In at the Σ11 symmetric tilt grain boundary of bcc Mo with boundary plane (113) and tilt axis [1-10], segregation site: most open Mo, boundary area per solute atom = 0.99 nm²; DFT-r2SCAN (remark: this method missed its lab check); segregation energy from a substitutional site in bulk Mo (negative if bound) -1.53 eV